Within r²SCAN+rVV10, hexagonal Rb3NbBr8 [P63mc] is found to have a nearest-neighbour Nb–Br distance of 2.51 angstrom and a nearest-neighbour Rb–Br distance of 3.21 angstrom.